Calculations on Ru₃CuNiAl₅ in Pm with r2SCAN (remark: doubtful) yield a mixing energy relative to Ru₃Ni₂Al₅ and Ru₃Cu₂Al₅ in the P2/m structure of -3.140 meV/atom.